Computed values

Q: What does PBEsol ΔSCF on r²SCAN+rVV10 geometries give for a surface Ga atom (bonded to 3 As, and to N of the adsorbate; 0.2 Å below the adsorbate-free surface's top heavy atom; one of 2 alike) beside intact adsorbed Sn(NMe2)4 on GaAs(110) (clean surface) (adsorbate coverage of 0.74 per nm²) (remark: its lab check passed, but had no case like this; partly dissociated, with a bond stretched by over 18%; its calibration, in a metal, may not carry over)?
A: The core-level Ga 2p3/2 binding energy (from the vacuum level of the adsorbate-free surface, calibrated to one measured line) is 1121.58 eV.

Q: What does r²SCAN+rVV10 give for the band of the antisymmetric Si-C stretch of CH3 bonded to Si (mixed with the rock of CH3 bonded to Si; 2 modes per cell) at the reacting site after the step O-H* + SiMe3(NMe2) → O-SiMe3* + HNMe2 on hydroxylated bixbyite Y2O3(111), with 3.1 bridging OH per nm² (1.9 nm² cell) (remark: not checked against measurements; the product may have lower forms)?
A: The infrared intensity (per cell, field normal to the surface) is 0.4 km/mol.